Simulation summary

compound  symmetry  system  method  remark  result
HgCd6Se7  R3m  -  vdW-DF2  -  calculated gap between the highest occupied and lowest unoccupied levels 0.000 eV
CuNi6Ru  P4/mmm  neutral vacancy on the Ru sublattice (VRu), 32-atom cell, from the pure elements  PBEsol  -  defect formation enthalpy ΔH_f 1.29 eV
TiHf4CN4  I4/m  neutral C interstitial (C_i), 30-atom cell  PBEsol  -  density of states N(E) averaged over approximately E_F ± 0.4 eV 0.317 states/eV per atom
Al2Si2P3Br3  P31m  -  rev-vdW-DF2  -  average volume per atom 26.6 Å^3/atom
Co3Fe3Mn  R3m  (11-20)-oriented surface, 3.7 Å film  MEAM (force field)  -  γ_surf 2.15 J/m2
TaWSSe3  Cm  Sb substituting for Se (site 1 of 6), 1 in 12  BEEF-vdW  doubtful: it includes the strain energy of another functional's geometry  energy of substitution 1.74 eV
Ag8Cu  C2/m  (001) surface, 10.7 Å film  PBEsol  doubtful  density of states N(E) averaged over approximately E_F ± 0.2 eV 0.295 states/eV per atom
IrAl2  P-62m  (10-10) surface, 6.1 Å film  TM  doubtful: it includes the strain energy of another functional's geometry  γ_surf 2.21 J/m2
Ca2MnI6  -  sheet  PBEsol  -  largest on-site spin moment 4.507 μB
MgB2GeO6  R-3  -  SevenNet-l3i5 (machine-learned potential)  -  bulk elastic modulus 148 GPa
Zn2SrGeSi  I4mm  (100)-oriented surface, 4.3 Å film  r2SCAN  -  γ_surf 0.91 J/m2
K2PtCl6-type RuK2Br6  -  neutral K interstitial (K_i), 36-atom cell  PBEsol  -  density of states N(E) averaged over approximately E_F ± 0.4 eV 0.465 states/eV per atom; spin polarization near E_F -65.04 %; net spin magnetic moment per cell 7 μB; largest on-site spin moment 1.215 μB